Calculated properties

MnPd5Au6 in Cmmm; DFT (r2SCAN); EFG Vzz (Mn): 0.74 ×10²¹ V/m²; Mn-site field-gradient asymmetry parameter: 0.57; magnitude of e²qQ/h at the Mn site: 5.91 MHz; highest Mn NQR frequency: 1.68 MHz
YMnInTe3 in Pnma; r²SCAN+rVV10 shifted to the HSE06 gap; static refractive index n(0): 3.12; electronic part of the relative permittivity (εel): 9.75; index of refraction at 589 nm: 3.93; double refraction at long wavelengths: 0.099; Δn(589 nm): 0.286; direct-transition absorption onset at α = 1 × 10⁴ cm⁻¹: 1.69 eV
Cd(N2H5)2(SO4)2 in P-1; hybrid DFT (HSE06); calculated direct band gap: 6.74 eV; calculated band gap with SOC: 6.40 eV
C10H10O4 in P-1; r²SCAN+rVV10; calculated direct band gap: 4.90 eV
AgV4Te8 in F-43m; r²SCAN+rVV10; absolute local spin moment on V including SOC: 1.82 μB; absolute local spin moment on Te including SOC: 0.12 μB; net spin moment with SOC: 6.97 μB per formula unit
In2WO6 in Pnnm; DFT (r2SCAN); elastic constant C44: 64.2 GPa; elastic constant C55: 44.4 GPa; elastic constant C66: 47.4 GPa
Cr(SO4)F in C2/c; r²SCAN+U; elastic constant C44: 34.6 GPa; elastic constant C55: 103 GPa; elastic constant C66: 50.6 GPa; elastic constant C15: -68.0 GPa; elastic constant C25: 9.1 GPa; elastic constant C35: 10.0 GPa
Pd7InP2Te2 in I4/mmm; DFT (r2SCAN); P 3p electron count per atom (filled states): 3.4; centroid of the occupied P 3p PDOS (EF = 0): -4.15 eV; Te 5s electron count per atom (filled states): 1.8; centroid of the occupied Te 5s PDOS (EF = 0): -11.52 eV; Te 5p electron count per atom (filled states): 4.1; centroid of the occupied Te 5p PDOS (EF = 0): -3.33 eV